Computed values

With r2SCAN+D3(BJ)-ATM, we obtain for C substituting for N (site 1 of 4) in GeSiN2O (Pc) (1 in 16) a theoretical largest energy gap near the Fermi level of 1.849 eV and a theoretical energy gap between occupied and unoccupied states of 1.849 eV. Calculations on substitutional P on the S site (site 1 of 5) in ordered Pb2SnS2.5Se0.5 (Pm) (1/20 substitution) with HSE06 yield a theoretical largest energy gap near the Fermi level of 0.348 eV and a theoretical energy gap between occupied and unoccupied states of 0.000 eV. With GGA-PBEsol, we obtain for substitutional Pb on the Tl site in ScTlGeBr6 (P312) (1/6 substitution) a net spin magnetic moment per cell of 1 μ_B and a largest local spin magnetic moment μ_spin of 0.133 μ_B. With r2SCAN+SOC, we obtain for the (001) surface of Sc5Rh6Ga (Immm) (20.0 Å film) an electron work function of 4.04 eV. With HSE06+D3(BJ), we obtain for the neutral Te vacancy (next to 3 Sb) in ScSbSeTe2 (C2/m) (supercell of 30 atoms) a density of electronic states g(E) within roughly 0.4 eV on either side of the Fermi level of 0.145 states/eV per atom. With r2SCAN+rVV10, we obtain for an atomically thin sheet of TaNi2Te3 (P2_1/m) (2 monolayers) an electron work function of 4.69 eV. With HSE06, we obtain for the (10-10) surface plane of ZrOsAs (P-62m) (thickness t = 11.3 Å) an electron work function of 3.86 eV. With GGA-PBEsol, we obtain for the (10-11) surface plane of Au4Zn (R-3m) (thickness t = 10.0 Å) a density of electronic states g(E) within roughly 0.2 eV on either side of the Fermi level of 0.314 states/eV per atom.